DFT results

With r2SCAN meta-GGA, we obtain for Hf2RuZn intermetallic (Fm-3m) a wavenumber of the lowest-lying optical phonon at the Brillouin zone centre (negative if imaginary) of 102.8 1/cm.
With DFT (PBEsol), we obtain for Au2SbAsS4 (P1) (-3% biaxial strain in the (010) plane) (remark: without LO-TO splitting) a maximum zone-center phonon frequency (no LO-TO splitting) of 403 1/cm.